Computed values

tetragonal Hf2Ge(1 0 1) surface (I4/mcm), 8.2 Å film; HSE06 hybrid DFT; DOS near EF (about ±0.2 eV) 0.388 states/eV per atom
tetragonal YLa4Se5 (I4/mmm); DFT-LDA; DOS near EF (about ±0.2 eV) 0.537 states/eV per atom
trigonal PdIrRu(11-20) surface (P3m1), 4.1 Å film; HSE06 hybrid DFT; DOS near EF (about ±0.2 eV) 0.747 states/eV per atom
monoclinic Bi2SnAu2(0 1 0) surface (P21/m), 8.6 Å film; HSE06 hybrid DFT (remark: doubtful); DOS near EF (about ±0.2 eV) 0.294 states/eV per atom
GaMg3, (111) film, about 12 Å thick; MVS (remark: doubtful); DOS near EF (about ±0.2 eV) 0.316 states/eV per atom
hexagonal NiFe2Mn(11-20) surface (P-6m2), 4.9 Å film; HSE06 hybrid DFT; DOS near EF (about ±0.2 eV) 0.245 states/eV per atom; near-EF spin polarization 5.87 %; maximum spin magnetic moment on a single atom 4.163 Bohr magnetons
monoclinic CuHf2Ge(0 1 0) surface (P21/m), 5.6 Å film; r2SCAN+D3(BJ)-ATM; DOS near EF (about ±0.2 eV) 0.800 states/eV per atom
tetragonal Cu2Pd5Sb (I4/mmm); HSE06 hybrid DFT; DOS near EF (about ±0.2 eV) 0.317 states/eV per atom